When an In atom (bonded to 5 O; 2.49 Å from the defect) at an O vacancy holding two H (charge 0; as two H on metals; the missing O was bonded to 1 Ga and 3 Zn; nearest metals Zn at 1.7 Å, Zn at 1.9 Å, Zn at 2.5 Å, Ga at 3.1 Å and In at 3.4 Å) in a-InGaZnO4 is calculated with r2SCAN (remark: such values missed their lab check, which had only other elements; a learned potential made the glass), the quadrupole coupling C_Q of ¹¹⁵In is 246 MHz and the field-gradient asymmetry η is 0.52.